- melt-quenched amorphous InGaZnO<sub>4</sub> (quench rate 270 K/ps), O atom (bonded to 3 In and 1 Ga; 3.00 Å from the defect) at an O vacancy holding one H (charge +1; as H on metal; the missing O was bonded to 1 In, 1 Ga and 1 Zn; nearest metals Ga at 1.8 Å, Zn at 1.9 Å, In at 2.2 Å, Zn at 3.2 Å and Ga at 3.2 Å): DFT-r2SCAN (remark: not checked against measurements; a learned potential made the glass; without the cell's charged background, about 0.2 eV higher per unit of positive charge; with the core hole its sign may differ) initial-state O 1s binding-energy shift (relative to its element's mean in the defect-free film) 0.46 eV, initial-state O 1s binding-energy shift (relative to the same atom without the defect) 0.14 eV